Calculated properties

VPdGeSi (Pmn2_1, no. 31) by r2SCAN (remark: without LO-TO splitting) → maximum zone-center phonon frequency (no LO-TO splitting) 382 cm^-1
Cs2SnCl2I2 (I4/mmm, no. 139), +1.6% (100) biaxial strain, out-of-plane dimension fixed by PET-OMAD-S+D3(BJ) (machine-learned potential) → E_strain 2.625 meV per atom, average in-plane stress (tensile positive) 0.645 GPa